Calculated properties

When an O atom (bonded to 1 In and 2 Ga; 3.16 Å from the defect) at interstitial H (charge -1; as H on metal; nearest metals Ga at 1.7 Å, In at 1.9 Å, Ga at 3.0 Å, Ga at 3.3 Å and In at 3.3 Å) in amorphous indium gallium oxide with an atomic In:Ga ratio of 1:2 is calculated with HSE06 on r2SCAN geometries (remark: such values missed their lab check; a learned potential made the glass; usually not the lowest form at this charge), the NQCC C_Q for ¹⁷O is 6.08 MHz.
We ran r2SCAN+rVV10 on orthorhombic antipolar Hf0.5Zr0.5O2 (space group No. 61, Pbca) containing barium on 3.12% of its cation sites and charge-balancing oxygen vacancies on 1.56% of its O sites (epitaxially strained to the (111) plane of the polar phase at -2% biaxial strain, in its own lowest-energy orientation, single Zr16Hf15BaO63 SQS) and found that its effective coordination number of Ba is 7.2, its mean interatomic distance from Ba to its bonded neighbors is 2.611 angstrom, its effective coordination number of Hf is 6.7, its mean interatomic distance from Hf to its bonded neighbors is 2.117 angstrom, its effective coordination number of Zr is 6.7 and its mean interatomic distance from Zr to its bonded neighbors is 2.136 angstrom.
We ran optB86b-vdW on r2SCAN geometries on Cr on Si's site in Pd2Si in P-62m (the lowest of the inequivalent sites, rich limits set by the pure elements or spontaneous vacancies, ignoring other compounds) (remark: not checked against measurements) and found that its solution energy of Cr under Pd-rich conditions, relative to bulk Cr is 0.51 eV and its solution energy of Cr under Si-rich conditions, relative to bulk Cr is 2.54 eV.
When interstitial Fe in titanium aluminum nitride Ti2AlN in No. 194 is calculated with PBEsol on r2SCAN geometries, the Fe magnetic moment is 0.69 μB.
When the gas-phase abstraction Sc(acac)3 + CH3 → Sc(CH3C(O)CHC(CH2)O)(acac)2 + CH4 (acac: acetylacetonate) is calculated with transition-state theory with Eckart tunneling on PW6B95-D3(BJ)//ωB97X-D3(BJ) (remark: not checked against measurements), the log10 of the bimolecular rate constant in cm³/(molecule·s) at 100 °C (high-pressure limit) is -16.5, the log10 of the bimolecular rate constant in cm³/(molecule·s) at 200 °C (high-pressure limit) is -16.0, the log10 of the bimolecular rate constant in cm³/(molecule·s) at 300 °C (high-pressure limit) is -15.5 and the log10 of the bimolecular rate constant in cm³/(molecule·s) at 400 °C (high-pressure limit) is -15.1.
When a C atom (in C4H12NSi; bonded to 2 H, N and C; one of 2 alike) of the adsorbed product of the step SiH2(NEt2)2 → SiH2(NEt2)* + NEt2* on bare wurtzite ZnO(10-10) (coverage 0.75 per nm²) is calculated with HSE06 ΔSCF on r2SCAN+rVV10 geometries (remark: not checked against measurements; the product may have lower forms), the C 1s XPS binding-energy shift from gaseous BDEAS C bonded to 2 H, N and C is 0.26 eV.
We ran DFT-r2SCAN on a Ti atom (bonded to 2 O at 2.01 to 2.12 Å, 3 N at 2.07 to 2.16 Å and 1 Al at 2.88 Å; bonded to the added Al; in the electrode's outer plane that the polarization points towards) at Al on Zr's site (2.8 Å into the orthorhombic Hf0.5Zr0.5O2 from the electrode's outer plane that the polarization points towards) in a stack of orthorhombic Hf0.5Zr0.5O2 capacitor with TiN(111) electrodes (remark: one small model of the interface; the stack's own moments are left out) and found that its ground-state Bader charge of Ti is 1.62 e.
We ran DFT-r2SCAN on layered hexagonal (held flat) AlN with Sr on 12.5% of the cation sites and Si on 12.5% of the cation sites (stress-free, one quasi-random Al36Sr6Si6N48 cell) (remark: not checked against measurements) and found that its unit-cell edge length a is 3.392 angstrom and its c-axis length is 4.335 angstrom.
When Cd on Ga's site next to Si on Ga's site in wurtzite GaN in P63mc (charge +1, spin 1/2, about C1 symmetry, nucleus: N with 3 Ga at 1.95 Å and 1 Cd at 2.27 Å, with the most spin) is calculated with r2SCAN on HSE06 geometries, the ¹⁴N nuclear quadrupole coupling constant is 2.14 MHz and the integrated spin magnetization in the atom's Voronoi volume is 0.395 electrons.
When an N vacancy near the interface of Si3N4 on GaN(1-100) (2.5 Å into the amorphous Si3N4 from interface 2, at a site bonded to 3 Si) is calculated with DFT-HSE06 (remark: one site in one model; this method missed its lab check), the isotropic hyperfine coupling constant A_iso of the 29Si nucleus with the most spin density, charge state +2 is -108.3 MHz.
When aqueous-phase [Ca(SO4)(H2O)7] (square antiprismatic, singlet, ligand bound by 1 sulfuryl O; ligand, in any protonation state: sulfate) is calculated with B3LYP-D4/C-PCM with 12 explicit outer waters, the average bond length between Ca and the ligand's sulfuryl O atoms is 2.451 angstrom, the average Ca–O_w bond distance is 2.507 angstrom, the number of hydrogen bonds donated to outer-sphere water molecules is 10 and the number of hydrogen bonds accepted from outer-sphere water molecules is 7.
We ran DFT-r2SCAN on N on O's site in monoclinic ZrO2 in P21/c (on the O site with 3 Zr neighbours at a mean 2.09 Å, net spin 1 μB at charge +4 and 0 μB at charge +3, in a metastable form at charge +3) (remark: it has rearranged away from the named sites; one charge is never the lowest (negative U); such values missed their lab check) and found that its effective vibrational energy ħΩ of the charge +4 state along the +4/+3 configuration coordinate is 35 meV, its Franck–Condon shift d_FC in charge state +3, from the geometry of charge state +4 is 1.63 eV, its S (q = +3, from the q = +4 geometry) is 30, its effective vibrational energy ħΩ of the charge +3 state along the +4/+3 configuration coordinate is 51 meV and its PL FWHM (0 K, electron capture, initial charge +4) is 0.52 eV.
When an O–S defect pair (O_N–S_N) in c-boron nitride (charge +1, spin 1/2, about Cs symmetry, nucleus: B with 4 N at 1.55 to 1.58 Å, 2.3 Å from the atom with the most spin, mean of 2 alike) is calculated with PBEsol on HSE06 geometries (remark: this charge is never the stable one), the isotropic ¹¹B hyperfine coupling constant is 10.8 MHz, the b(¹¹B) (A∥ = a + 2b) is -0.88 MHz, the nuclear quadrupole coupling constant of ¹¹B is -0.38 MHz and the integrated spin magnetization in the atom's Voronoi volume is 0.022 electrons.
When H elimination from adsorbed Rh(CH2CHCH2)(CO)2 to adsorbed Rh(CH2CCH2)(CO)2 on Si-terminated RhSi(011) (MnP-type, lattice axes b < a < c) carrying 7.6 I/nm² (lateral cell area: 1.58 nm²) is calculated with harmonic transition-state theory on optB88-vdW//rev-vdW-DF2 (remark: the same calculation in rev-vdW-DF2 missed its lab check on clean surfaces' barriers; may be too fast, as any rise to the separated fragments isn't counted), the common logarithm of the reaction probability per surface collision from the gas phase at 300 °C, layer blocking not included is -23.6.
When the gas-phase dissociative ionization e⁻ + BCl2(OPh) → BCl(OPh) + Cl⁺ + 2 e⁻ is calculated with CCSD(T)//ωB97X-D3(BJ) (remark: not checked against measurements), the thermochemical threshold at 0 K is 18.03 eV.
When the recoil ejection of SiO2 from the surface of Si0.5Ge0.5(100)-(2×1) with one H on each dimer atom, then O added at 1.6 per nm² (kick along the outward normal to the group SiO2 as a whole with ligands that it shared with its neighbours, which has 1 Si-Si, 1 Si-Ge and 2 O-Si bonds to the surface and whose Si lies 2.70 Å below the highest atom, 1.22 nm² cell at 0 K) is calculated with r2SCAN molecular dynamics (remark: not checked against measurements), the estimated final outward KE of escaped SiO following a recoil of 13.35 eV is 0.30 eV, the estimated final outward KE of escaped SiO following a recoil of 14.08 eV is 1.56 eV and the estimated final outward KE of escaped SiO following a recoil of 16.57 eV is 3.52 eV.
When the reaction Al(CH3COO)* + F* + CH3COOH(g) → Al(CH3COO)2* + HF(g) at a top Al atom (originally bonded to 3 O and 3 F) on fluorinated α-Al2O3(0001), with 15.3 F per nm² (1.37 nm² cell) is calculated with HSE06-D3(BJ)//r2SCAN+rVV10 (remark: not checked against measurements), the reaction energy of ligand uptake is 0.77 eV.
When the reaction Pt(CH3)2(CO)2(g) + 5/3 O3(g) → Pt(s) + 2/3 CO2(g) + 2 CO(g) + 5/3 O2(g) + 4/3 CH4(g) + 1/3 H2O(g) is calculated with optB88-vdW//rev-vdW-DF2 (remark: this method missed its lab check, putting depositions too far uphill), the reaction energy without zero-point or thermal corrections is -5.80 eV, the reaction Gibbs energy at 200 °C with all gaseous species at partial pressures of 1 bar is -7.91 eV, the reaction Gibbs energy at 300 °C with all gaseous species at partial pressures of 1 bar is -8.33 eV and the reaction Gibbs energy at 400 °C with all gaseous species at partial pressures of 1 bar is -8.73 eV.
When the reaction Ti(N(CH3)2)3Cp(g) + 2 SiH4(g) → TiSi2(s) + C2H4(g) + 3 HCN(g) + 6 CH4(g) is calculated with ωB97M-V with measured sublimation enthalpies and rev-vdW-DF2's formation energy of the solid (remark: this method missed its lab check), the ΔH_rxn(298 K) is -0.97 eV.
We ran r2SCAN molecular dynamics on one impact of a neutral 25 eV O atom on rearranged form of amorphous Si3N4 with NH2 and NH (incident along the normal, on a line that passes 1.12 Å from N 4.2 Å below the top and 0.41 Å from Si 5.2 Å below the top, slab at 0 K, depths below the host's highest atom, negative above it) (remark: one trajectory, not a mean; a learned potential made the glass) and found that its kinetic energy of the target slab 245.6 fs into the simulation is 6.25 eV.
We ran RPBE//rev-vdW-DF2 on the reaction CH2NH* → CH2N* + H* on Co/Si-terminated CoSi2(110) (remark: not checked against measurements) and found that its reaction energy with each species adsorbed separately is 0.43 eV.
We ran DD-PBE0 on HSE06 geometries on a Pt atom occupying a Si lattice site in 4H-silicon carbide (4H polytype, charge -2, spin 1, on the hexagonal site of Si, about C3v symmetry, nucleus: C with 4 Si at 1.87 to 1.91 Å, 4.8 Å from the atom with the most spin, mean of 3 alike) (remark: the ground state is unsure) and found that its ¹³C isotropic hyperfine parameter a_iso is 2.41 MHz, its ¹³C anisotropic hyperfine parameter b (A∥ = a + 2b) is 0.48 MHz and its integrated spin magnetization in the atom's Voronoi volume is 0.008 electrons.
When a Cl atom (bonded to In) of intact adsorbed InCl3 on adsorbate-free Ir(111) (adsorbed at an areal density of 0.98/nm²) is calculated with r2SCAN on r2SCAN+rVV10 geometries (remark: at best metastable, as a reacted form is lower), the ground-state Bader charge of Cl is -0.55 e.
When the band of the bend of OH bonded to two Hf (the lower in wavenumber of 2 such; one mode per cell) at the reacting site before the step O-H* + GaEt3 → O-GaEt2* + C2H6 on hydroxylated monoclinic HfO2(-111) slab carrying 2.3 bridging and 2.3 terminal OH groups per square nanometer (A_cell = 1.3 nm²) is calculated with DFT-PBEsol (remark: such values missed their lab check in r2SCAN+rVV10), the vibrational frequency in the harmonic approximation is 1022 cm^-1.
When the aqueous reaction NH2OH + H16OSi10 (SMILES O[Si]12[SiH2][SiH]3[SiH2][SiH]([SiH2][SiH]([SiH2]3)[SiH2]1)[SiH2]2) → H19NO2Si10 (SMILES NO[Si]1(O)[SiH2][SiH]2[SiH2][SiH]([SiH3])[SiH2][SiH]([SiH2]2)[SiH2]1) (undissociated solutes at 1 mol L⁻¹ in pure water, no explicit solvent molecules) is calculated with ωB97M-V/SMD//B3LYP-D4 (remark: checked against only a few measurements), the Δ_rG(25 °C) is -50.4 kJ mol⁻¹ and the electronic reaction energy is -85.5 kJ mol⁻¹.
When the band of the bend of SiH bonded to three Ge (2 modes per cell) at the reacting site before the step H* + H* → H2(g) (at neighbouring atoms of two dimers in one row (Si-H and Si-H)) on otherwise clean Si0.25Ge0.75(001)-2×1 (A_cell = 2.5 nm²) is calculated with r2SCAN+rVV10, the min. harmonic freq. in the band is 606 cm^-1 and the harmonic wavenumber of the highest mode in the band is 620 cm^-1.
When a Ru atom occupying a Dy lattice site in cubic dysprosium oxide (8a site, CN = 6 (O), d_avg = 2.28 Å) is calculated with DFT-r2SCAN, the Bader charge of the Ru atom in charge state +4 is 2.31 e, the Bader charge of the Ru atom in charge state +3 is 2.23 e, the Bader charge of the Ru atom in charge state +2 is 2.12 e, the Bader charge of the Ru atom in charge state +1 is 1.84 e, the Bader charge of the Ru atom in charge state 0 is 1.49 e and the Bader charge of the Ru atom in charge state -1 is 1.06 e.
We ran r2SCAN+rVV10 on a single Bi adatom at a B step (with a triangular microfacet) of Au(111) and found that its energy change on moving from the terrace to the foot of the step is -0.548 eV.
When an O atom (bonded to 3 Al at 1.78 to 1.85 Å; 3.5 Å from the defect's centre; 1.4 Å into the amorphous Al2O3 from the interface at the N face (000-1) of GaN) at an N dangling bond (backed by three Ga) with O in place of the N (charge 0; 1.2 Å into the GaN from the interface at the N face (000-1) of GaN) in a stack of Al2O3-covered GaN(0001) is calculated with PBEsol ΔSCF on HSE06 geometries (remark: atoms' shifts narrowly missed their lab check; one small model of the interface; the glass has partly ordered), the O 1s core-level shift (CLS) referenced to the same atom in the defect-free cell is -0.05 eV, the initial-state part of the defect-induced O 1s BE shift (same atom, with vs. without the defect) is -0.10 eV and the core-hole screening contribution to the O 1s shift with respect to the same atom in the absence of the defect is 0.05 eV.
We ran r2SCAN ΔSCF on the nearest metal to an H on metal at an O vacancy holding one H (charge -1; with two electrons trapped on metals) in amorphous indium gallium oxide with an atomic In:Ga ratio of 2:1 (remark: not checked against measurements; a learned potential made the glass; without the cell's charged background, about 0.2 eV higher per unit of positive charge; most sites may ionize in a larger cell; some sites aren't minima in HSE06; some sites include a lasting rearrangement of the glass; most sites are probably less stable than at charge +1) and found that its Ga 2p ⟨ΔE_b⟩ over 15 Ga sites (zero at the mean Ga binding energy of the film without defects) is -0.22 eV, its lowest Ga 2p binding energy shift among 15 Ga sites with respect to the Ga average in the defect-free film is -0.56 eV, its highest Ga 2p core-level shift among 15 Ga sites, relative to the mean Ga 2p binding energy of the defect-free film is 0.48 eV, its average Ga 2p BE shift for the 5 sites with 3 O and 1 H nearest neighbors (vs. the Ga mean in the defect-free film) is -0.31 eV and its average Ga 2p BE shift for the 8 sites with 4 O and 1 H nearest neighbors (vs. the Ga mean in the defect-free film) is -0.12 eV.
When the reaction (CH3)2NNH2* → CH3N(CH2)NH2* + H* on Mo(110) precovered with 2.3 (EtCp) per nm² (1.75 nm² cell) is calculated with optB88-vdW//rev-vdW-DF2 (remark: the same calculation in rev-vdW-DF2 missed its lab check on clean surfaces' barriers; the clean surface's cell may differ in width), the coverage-induced shift of the transition-state energy from its clean-surface value, both relative to the gas phase is 1.16 eV.
We ran r2SCAN+rVV10 on an O atom (in a molecule with no bond to the surface; bonded to C and Si; accepting an H bond from O; one of 3 alike) of intact adsorbed SiMe(OMe)3 on α-cristobalite SiO2(101) with 4.9 single silanols per nm² (coverage 0.61 per nm²) and found that its d(O–C) is 1.44 angstrom, its d(O–Si) is 1.64 angstrom, its length of the hydrogen bond accepted from oxygen, measured between H and the acceptor is 1.76 angstrom and its height h above the top non-H atom of the adsorbate-free slab is 1.4 angstrom.